According to PBE, CsGaSiS$_4$ [I222] has a calculated band gap E$_g$ of 3.17 eV. According to r2SCAN+rVV10, Na$_2$WTcO$_6$ [P2$_1$/c] has a site magnetic moment (max.) of 1.12 μB, a saturation magnetisation μ_0M_s of 0.00 T, an absolute spin polarisation at the Fermi level of 0.0 % and a magnetic energy difference ΔE = E$_{other}$ − E$_{FM}$ (lowest-energy other order) of -233 meV per magnetic atom. According to the learned potential PET-MAD, at its own relaxed structure and not DFT's, Rb$_2$Y$_9$Se$_9$ [I4/mmm] has an equilibrium volume predicted by a machine-learned interatomic potential of 28.44 Å³ per atom, a ΔE$_f$ (MLIP-only relaxation) of -1.781 eV/atom and an energy above hull after MLIP-only relaxation of 68 meV atom⁻¹. At the r2SCAN level, Ca$_3$Ru$_2$Ga$_2$Si$_4$ [Immm] shows a magnetization M of 0.00 μ_B/atom. At the r2SCAN level, LuSCl [P21/c] shows a formation energy of -2.40 eV/atom. At the PBE level, FeCoP [F$\bar{4}$3m] shows a site magnetic moment (max.) of 2.76 μB, a saturation magnetisation μ_0M_s of 1.16 T, an absolute spin polarisation at the Fermi level of 7 % and a magnetic energy difference ΔE = E$_{other}$ − E$_{FM}$ (lowest-energy other order) of 73 meV per magnetic atom. According to r2SCAN, Li$_4$Si$_3$O$_8$ [I$\bar{4}$] has a formation energy of -2.73 eV/atom. At the r2SCAN level, Sr$_2$GaOsO$_6$ [P4/mmm] shows a magnetization M of 0.00 μ_B/atom. At the r2SCAN level, Ba$_2$LaPaO$_6$ [P2$_1$/c] shows a formation energy of -3.57 eV/atom. At the r2SCAN+D4 level, RhSbSe [P2$_1$3] shows a calculated density of 8.46 g cm⁻³ and a formation energy with respect to competing phases of -133 meV atom⁻¹. Measurements on it find a density of 8.56 g/cm³ (pyrite type, 298 K, ordered, X-ray density). According to r2SCAN, Na2Au2Sn [Fdd2] has an average volume per atom of 24.3 Å³ per atom. At the r2SCAN+rVV10 level, PoI$_4$ [C2/c] shows a formation energy of -0.23 eV/atom.